- Ba₂ZnTeO₆ [R-3m]: r2SCAN energy of formation -2.26 eV/atom
- Mg₄BC [P-3m1], P-3m1-ordered, unlike-pair fraction 0%: r2SCAN+D3(BJ) (remark: doubtful: it includes the strain energy of another functional's geometry) energy of formation 0.25 eV/atom